DFT-r2SCAN gives orthorhombic Y-Rh-Ga compound Y3Rh6Ga5 (Pmmn) a formation energy from the elements of -0.90 eV atom⁻¹. Boltzmann equation in r2SCAN, with Te's mass set to 32 predicts that rhombohedral Y2SiTe (R-3m) (temperature: 300, mass of: Te, mass: 32.0) (remark: without scattering by electrons; metallic, and in good metals electrons carry most of the heat; the lattice part leaves out scattering by electrons, so may be too high) has a κl,b (300 K, BTE, r2SCAN, mass substitution on one element) of 15.12 W m⁻¹ K⁻¹ and a phonon thermal conductivity in the c direction at 300 K from the BTE with r2SCAN force constants and one element assigned a different mass of 11.26 W m⁻¹ K⁻¹. DD-r2SCANH with spin-orbit coupling predicts that hexagonal BaYZn3GaO7 (P63mc) has a difference between the lowest direct and fundamental band gaps (E_dir − Eg) in DD-r2SCANH of 0.00 eV. G0W0@r2SCAN gives cubic Mg-Au compound MgAu3 (Pm-3m) a hot-electron lifetime at 2 eV (G0W0) of 13.0 fs, a λ_IMFP of electrons at an energy of 2 eV (G0W0) of 15.8 nm, a λ_IMFP of electrons at an energy of 5 eV (G0W0) of 4.1 nm, a τh at 2 eV (G₀W₀) of 17.4 fs and an inelastic scattering length of holes at 2 eV in the G0W0 approximation of 13.0 nm.